Simulation summary

Calculations on interstitial P in 4H-SiC in P63mc (4H polytype, charge +3, no free-carrier scattering, 1e20 defects/cm³, averaged over directions) with r2SCAN + T-matrix and Boltzmann transport (remark: this method missed its lab check on dopants that give free carriers; the defect's scattering is probably a little low) yield a thermal conductivity (lattice part, 200 K) of 463 W/m·K, a thermal conductivity (lattice part, 400 K) of 170 W/m·K and a thermal conductivity (lattice part, 600 K) of 109 W/m·K.
Calculations on a substitutional Nb dopant in C in #227 (defect charge -1, spin moment 2 μB, concentration 1·10²⁰ cm⁻³, neglecting scattering by free electrons and holes) with PBEsol (partly with r2SCAN force constants) + T-matrix and Boltzmann transport (remark: the same calculation in r2SCAN missed its lab check on dopants that give free carriers; leaves out scattering by the defect's spin or reorientation; from a small supercell, whose images affect the defect strongly) yield a thermal conductivity (lattice part, 200 K) of 631 W/m·K, a thermal conductivity (lattice part, 400 K) of 431 W/m·K and a thermal conductivity (lattice part, 600 K) of 385 W/m·K.